- Ru3Rh2Pt in P3m1: DFT-LDA near-Fermi-level density of states (DOS, window half-width ≈ 0.2 eV) 1.076 states/eV per atom
- Ta8In in I4/mmm: r2SCAN+SOC calculated bandgap 0.00 eV